| crystal | space group | case | functional | magnetization M [Bohr magnetons per atom] |
|---|---|---|---|---|
| CoCuSn2 | I-4m2 | - | PBEsol+SOC | 0.20 |
| Fe3PbGe2 | P-6m2 | on the lattice of Fe3Sn2Pb | DFT-LDA | 1.20 |
| Co2Ni2GeSi | P4mm | - | DFT-LDA | 0.00 |
| NbCo5 | F-43m | P = 6 GPa | HSE06 hybrid DFT | 1.38 |